Simulation summary

Task: estimate the r2SCAN result for BaPb2SnTe4 (space group P2/m) (remark: doubtful).
Answer: electron effective mass 0.15 m0

Task: estimate the r2SCAN result for Cs2PoBrCl5 (space group I4mm) (+3% biaxial strain in the (100) plane, other dimensions held).
Answer: calculated band gap 3.53 eV

Q: What does PBEsol give for ordered Zn0.8Hg0.2O (space group I4/m)?
A: The density of states N(E) averaged over approximately EF ± 0.2 eV is 0.099 states/eV per atom.

Q: What does PBEsol give for IrO2 (space group P42/mnm)?
A: The density of states N(E) averaged over approximately EF ± 0.2 eV is 0.475 states/eV per atom, the directionally averaged bare plasma frequency is 3.946 eV, the basal-plane Drude plasma energy ħω_p is 4.243 eV, the free-carrier plasma energy in the c direction is 3.271 eV, the bulk resistivity × MFP, directional mean is 11.86 10⁻¹⁶ Ω m² and the in-plane ρ0 × λ (⊥ c) is 10.69 10⁻¹⁶ Ω m².

Q: What does r2SCAN give for Nb2Cr3Mo (space group R-3m) (ε_biax = +1% in the (0001) plane, all other strains zero) (remark: without LO-TO splitting)?
A: The highest optical phonon frequency at Γ is 380 1/cm.

Task: estimate the MACE-MPA-0 (machine-learned potential) result for WCu4 (space group I4/mmm) (remark: without LO-TO splitting).
Answer: highest optical phonon frequency at Γ 218 1/cm

Task: estimate the MS-B86bl result for Cu2CaCl4 (space group P-42m).
Answer: calculated band gap 1.92 eV

Task: estimate the HSE06 result for HfPtSi (space group Pnma).
Answer: calculated band gap 0.00 eV

Q: What does r2SCAN give for SrSnS2 (space group Cm)?
A: The directionally averaged hole effective mass (harmonic mean) is 0.156 m0.

Task: estimate the r2SCAN result for In3Al2P2Bi3 (space group R3m) (at the lattice parameters of In3Al2P2Sb3).
Answer: lowest q = 0 optical phonon frequency ν_opt (minus sign if imaginary) 17.62 1/cm

Q: What does PET-OMat-S (machine-learned potential) give for KLaIn2Br6 (space group R3)?
A: The volume per atom is 41.9 A^3/atom.

Q: What does MS-B86bl give for Sc3O (space group P6_3/mcm) (remark: doubtful: it includes the strain energy of another functional's geometry)?
A: The formation energy from the elements is -1.41 eV/atom.

Q: What does v2-sregTM give for NaAgHgGeSSe3 (space group P1) (-2% biaxial strain in the (010) plane)?
A: The calculated band gap is 0.53 eV.

Q: What does HSE06 give for Ti2AgAl3 (space group R-3m) (remark: without LO-TO splitting)?
A: The highest optical phonon frequency at Γ is 509 1/cm.

Task: estimate the HSE06 result for In4GaN3As2 (space group R3m).
Answer: volume per atom 19.1 A^3/atom

Q: What does LDA give for HfPtS4 (space group P-3m1) (under biaxial strain of +1% in the (0001) plane) (remark: without LO-TO splitting)?
A: The highest optical phonon frequency at Γ is 336 1/cm.